a-GaZnO (Ga:Zn = 5:1), Ga atom (bonded to 5 O; to 4 O without the defect; 3.67 Å from the defect) at an O vacancy (charge +2; the missing O was bonded to 2 Ga and 1 Zn; nearest metals Zn at 2.2 Å, Ga at 2.4 Å, Ga at 2.9 Å, Zn at 3.3 Å and Ga at 3.3 Å) / HSE06 on r2SCAN geometries (remark: such values missed their lab check; a learned potential made the glass; includes a lasting rearrangement of the glass) / ⁷¹Ga quadrupolar coupling constant C_Q 17.7 MHz
monoclinic HfO2 (P21/c), Y on Hf's site next to interstitial H, charge +1, spin 1/2, about C1 symmetry, nucleus: O with 3 Hf at 2.06 to 2.16 Å, 2.64 Å from the atom with the most spin / HSE06 / ¹⁷O HFC principal value Aii (lowest in magnitude) 0.01 MHz / oxygen-17 hyperfine interaction tensor eigenvalue with the middle absolute value -0.13 MHz / ¹⁷O A-tensor eigenvalue of largest magnitude -43.0 MHz / core-polarisation term of the isotropic ¹⁷O HFCC 12.1 MHz
reaction Ir(C2H4)2Cp(g) + 16/5 N2H4(g) → Ir(s) + 32/5 HCN(g) + 9/2 H2(g) + 13/5 CH4(g) / CCSD(T) with measured sublimation enthalpies / ΔH(298 K) of reaction 1.24 eV
amorphous multicomponent oxide with In, Ga and Zn cations in a mole ratio of 2:3:1, Ga atom (bonded to 4 O; 2.57 Å from the defect) at interstitial H (charge -1; as a hydroxyl; nearest metals Ga at 2.6 Å, Ga at 2.6 Å, Ga at 2.8 Å, Ga at 3.4 Å and Zn at 3.4 Å) / r2SCAN (remark: not checked against measurements; a learned potential made the glass; it may ionize in a larger cell; metals trap two of the electrons, and in HSE06 such forms are almost never as stable as charge +1; without the cell's charged background, about 0.2 eV higher per unit of positive charge; with the core hole its sign may differ) / Ga 1s binding energy shift without final-state effects, relative to the Ga average in the defect-free film 0.68 eV / Ga 1s binding energy shift in the initial-state approximation, relative to the same atom without the defect 0.13 eV
the reaction Ru(chd)(CO)3(g) + AlH(CH3)2(g) → RuAl(s) + 1/2 chd(g) + 1/2 C6H6(g) + 3 CO(g) + 2 CH4(g), chd: 1,3-cyclohexadiene / RPBE//rev-vdW-DF2 (remark: this method missed its lab check, putting depositions too far uphill) / ZPE-uncorrected reaction energy (electronic energies only) -0.79 eV / reaction free energy at 200 °C with each gas at 1 bar -3.25 eV / reaction free energy at 300 °C with each gas at 1 bar -3.74 eV / reaction free energy at 400 °C with each gas at 1 bar -4.22 eV
gaseous TeBr4, name: tellurium tetrabromide / G0W0@ωB97X-D3(BJ)//ωB97X-D3(BJ) (remark: not checked against measurements) / binding energy of occupied level 8 counted down from the HOMO, degenerate levels counted once 14.6 eV / binding energy of occupied level 9 counted down from the HOMO, degenerate levels counted once 20.5 eV / binding energy of occupied level 10 counted down from the HOMO, degenerate levels counted once 23.6 eV / binding energy of occupied level 11 counted down from the HOMO, degenerate levels counted once 25.1 eV / binding energy of occupied level 12 counted down from the HOMO, degenerate levels counted once 26.3 eV
WN (Pm-3m, no. 221), Nb(W) / RPBE on r2SCAN geometries (remark: not checked against measurements) / heat of solution of niobium (references: bulk Nb and bulk W) -0.83 eV
gaseous Ga(CH3)2(PH2) / ωB97X-D3(BJ) / dipole moment 1.58 D
zinc-blende GaP (F-43m), Nb on Ga's site, charge +1, spin 1/2, about D2d symmetry, nucleus: P with 4 Ga at 2.35 to 2.36 Å, 4.55 Å from the atom with the most spin, mean of 4 alike / DD-PBE0 on HSE06 geometries (remark: the isotropic part lacks core polarization) / isotropic ³¹P hyperfine coupling constant -1.51 MHz / ³¹P anisotropic hyperfine coupling constant b (A∥ = a + 2b) 1.15 MHz
ZnGaInO4 (P2/m, no. 10), Hf(In)–V(In) pair, Ga and Zn ordered in rows, charge -1, spin 1/2, on the In site with 6 O at a mean 2.19 Å and the In site with 6 O at a mean 2.19 Å, about C1 symmetry, nucleus: In with 6 O at 2.11 to 2.26 Å, 3.99 Å from the atom with the most spin / r2SCAN on HSE06 geometries (remark: the sign means little, as η is near 1) / quadrupolar coupling constant CQ of ¹¹⁵In -125 MHz
reaction Ru(dmpd)2* + O* → Ru(dmpd)* + CH3C(CH2)CHC(CH3)CH2O* on Ru(0001) precovered with 5.0 O per nm², 1.59 nm² cell, dmpd: 2,4-dimethylpentadienyl / rev-vdW-DF2 (remark: this method missed its lab check on clean surfaces' barriers; the barrier may be far too high, as the path may not begin at the reactant's lowest pose; the path may rise further; only an estimate, as no saddle converged) / transition-state energy relative to the separately adsorbed reactants 1.08 eV
initially bare Mo(100), after adsorbing 15.2 Br per nm², 0.79 nm² cell / r2SCAN+rVV10 (remark: a rebuilt layer, which a real surface needn't reach; r2SCAN+rVV10's magnetism here may be an artefact) / ⟨q_Bader⟩ before modification, lifted surface Mo bonded to 4 added Br -0.10 e / post-modification mean Bader charge, lifted surface Mo bonded to 4 added Br 1.12 e
α-cristobalite SiO2(101) surface with 4.9 single silanol groups/nm², reaction O-Ge(OEt)3* + Te(SiMe3)2 → O-Ge(OEt)2(Te(SiMe3))* + SiMe3(OEt) (ligand swap with a co-reactant; following O-H* + Ge(OEt)4 → O-Ge(OEt)3* + EtOH; the grafted Ge is bonded to one O of the surface), lateral cell size 1.63 nm² / r2SCAN+rVV10 (remark: not checked against measurements) / E(pre-reaction complex) − E(surface) − E(gas-phase reactant) -0.69 eV / energy of the separated products relative to the separated reactants -0.80 eV / reaction energy at the best site found, after byproduct desorption and relative to the separated reactants -0.93 eV / reaction energy from isolated reactants to adsorbed products (before desorption) -1.40 eV / energy cost of releasing the product molecule from the surface into the gas phase 0.60 eV
3C-SiC, Re(Si), q = +1, 2 unpaired spins / r2SCAN / Re off-centering distance d_off 0.00 Å
a shorted capacitor of wurtzite Al0.67Sc0.33N (0001) between Mo(110) electrodes, 8 cation planes thick, ordered alloy with zigzag chains of the rarer cation, bcc Mo strained to fit the film, single domain, with Si in place of all the outermost cations at its top interface / RPBE on r2SCAN+rVV10 geometries (remark: not checked against measurements; an interface reacted; such voltages were far off in lab checks, mostly with the wrong sign) / built-in potential at zero displacement field (top minus bottom electron barrier) 0.20 V
amorphous multicomponent oxide with In, Ga and Zn cations in a mole ratio of 3:1:1, O atom (neighbours Zn at 1.94 Å (which has 4 O), Zn at 1.95 Å (5 O), In at 2.08 Å (6 O), In at 2.45 Å (6 O)), quenched structure 6, no defects / HSE06 ΔSCF on r2SCAN geometries (remark: not checked against measurements; a learned potential made the glass) / ΔEB(O 1s) with respect to the pristine-film O average -0.39 eV